Calculated properties

adsorbate-free Mo(110), F atom (bonded to 3 Mo of the surface; one of 2 alike) of reacted F2 (split into 2 × F (on Mo)), adsorbed at a surface density of 0.89 × 10¹⁴ per cm² by r2SCAN+rVV10 (remark: other products may be lower) => shortest bond length F-Mo (to the surface) 2.12 Å, longest bond length F-Mo (to the surface) 2.30 Å, height above the adsorbate-free surface's top heavy atom 1.5 Å